Within r²SCAN+rVV10, the reaction HfCl4 → HfCl3* + Cl* at a full inhibitor layer of butyltrihydroxysilane (bound by Si(nBu)(OH)3 → SiC4H11O3* + ½ H2; 5.1 per nm²) on bare Ru(0001) (1.57 nm² cell) (remark: not checked against measurements; the inhibitors move aside, over an unknown barrier) is found to have a final-state energy with products adsorbed, relative to reactants at infinite separation of -0.74 eV. The reaction Co(C5H5)(CO)* + H2 → Co(C5H5)(CO)(H2) (which leaves the surface, with the co-reactant's H-H bond parted) on amorphous Si3N4 with 4.3 NH2 and 4.3 NH per nm², carrying the product of CoCp(CO)2 → Co(C5H5)(CO)* + CO (1.16 nm² cell) was studied in HSE06-D3(BJ)//r²SCAN+rVV10 (remark: not checked against measurements; a structure isn't fully relaxed; its edge-sharing tetrahedra may be unusually reactive; one patch of a glass that a learned potential made; the precursor's own reaction is doubtful; the slab has a lower form), where its final-state energy with products adsorbed, relative to reactants at infinite separation equals -0.09 eV, its ΔE<sub>rxn</sub> (separated reactants → separated products) equals 0.53 eV and its desorption energy E<sub>des</sub> of the gas-phase product equals 0.62 eV. Within r²SCAN+rVV10, the reaction RuO4 → RuO3* + O* at a full inhibitor layer of (dimethylamino)dimethyl(octyl)silane (bound by SiMe2(nOct)(NMe2) → SiC12H28N* + ½ H2; 1.1 per nm²) on clean TiN(100) surface (A = 1.78 nm² per cell) (remark: not checked against measurements; other bonds change too) is found to have a final-state energy with products adsorbed, relative to reactants at infinite separation of -9.02 eV. The reaction C4H9S* → C4H9* + S* at a full inhibitor layer of butanethiol (bound by BuSH → C4H9S* + ½ H2; 5.9 per nm²) on bare Cu(100) (1.01 nm² cell) was studied in RPBE//r²SCAN+rVV10 (remark: r2SCAN+rVV10 missed its lab check on layers' densities and losses; the products may lie far above their lowest places), where its heat of reaction at the DFT energy level (ΔE), to adsorbed products equals 0.71 eV. Within r²SCAN+rVV10, the reaction Ru(C6H6)(chd·H)* + H2 → Ru(chd·H)(H2)* + C6H6 (with the co-reactant's H-H bond parted) on amorphous HfO2 with 6.7 OH per nm², carrying the product of O-H* + Ru(C6H6)(chd) → O-Ru(C6H6)(chd·H)* (1.19 nm² cell) (remark: not checked against measurements; a structure isn't fully relaxed; one patch of a glass that a learned potential made) is found to have a final-state energy with products adsorbed, relative to reactants at infinite separation of -0.53 eV, a ΔE<sub>rxn</sub> (separated reactants → separated products) of 0.26 eV and a desorption energy E<sub>des</sub> of the gas-phase product of 0.80 eV. Within HSE06-D3(BJ)//r²SCAN+rVV10, the reaction O-[C5H10F3Si]* + MoO2Cl2 → O-MoOCl2(O[C5H10F3Si])* at a full inhibitor layer of (dimethylamino)dimethyl(3,3,3-trifluoropropyl)silane (bound by SiMe2(C2H4CF3)(NMe2) + H* → SiC5H10F3* + C2H7N; 2.1 per nm²) on amorphous SiO2 with 4.1 OH per nm² (1.45 nm² cell) (remark: not checked against measurements; one patch of a glass that a learned potential made; the slab has a lower form) is found to have a final-state energy with products adsorbed, relative to reactants at infinite separation of -0.27 eV. The reaction MoOF4 → MoF4* + O* at a full inhibitor layer of butanethiol (bound by BuSH → C4H9S* + ½ H2; 6.1 per nm²) on pristine W(110) (A = 1.48 nm² per cell) was studied in optB88-vdW//r²SCAN+rVV10 (remark: not checked against measurements; the inhibitors move aside, over an unknown barrier), where its final-state energy with products adsorbed, relative to reactants at infinite separation equals -1.61 eV. Within rev-vdW-DF2//r²SCAN+rVV10, the reaction MoCl5 → MoCl5* (in which the surface's Si-Ge bond parts) on Si<sub>0.5</sub>Ge<sub>0.5</sub>(100)-(2×1) with the dangling bond of each dimer atom saturated by one H (A = 1.22 nm² per cell) (remark: not checked against measurements; one random arrangement of the alloy; other bonds change too) is found to have a final-state energy with products adsorbed, relative to reactants at infinite separation of -0.22 eV. The reaction O-H* + HfCl4 → O-HfCl3* + HCl at a full inhibitor layer of ethanol (bound by EtOH + OH* → C2H5O* + H2O; 3.4 per nm²), less one molecule per cell, on amorphous MoO<sub>3</sub> slab with a surface OH density of 4.1 per nm², modeling the native oxide on molybdenum (A = 1.46 nm² per cell) was studied in rev-vdW-DF2//r²SCAN+rVV10 (remark: not checked against measurements; one patch of a glass that a learned potential made), where its ΔE<sub>rxn</sub> (separated reactants → separated products) equals 0.07 eV. The reaction Ru(tmm)(CO)3 → C7H5O3Ru* + H* (by C-H scission; Ru(tmm)(CO)3 = tricarbonyl(trimethylenemethane)ruthenium) at a full inhibitor layer of butylphosphonic acid (bound by BuPO3H2 → PC4H10O3* + ½ H2; 5.4 per nm²), less one molecule per cell, on pristine Co(0001) (A = 1.47 nm² per cell) was studied in optB88-vdW//r²SCAN+rVV10 (remark: not checked against measurements; the inhibitors move aside, over an unknown barrier), where its final-state energy with products adsorbed, relative to reactants at infinite separation equals 1.62 eV. The reaction Hf(NMe2)4 → Hf(NMe2)3* + NMe2* (Hf(NMe2)4 = tetrakis(dimethylamido)hafnium) at a full inhibitor layer of butanethiol (bound by BuSH → C4H9S* + H*; 3.6 per nm²), less one molecule per cell, on bare CoSi2(111), ending in a Si-Co-Si trilayer (1.10 nm² cell) was studied in rev-vdW-DF2//r²SCAN+rVV10 (remark: not checked against measurements), where its final-state energy with products adsorbed, relative to reactants at infinite separation equals 0.51 eV.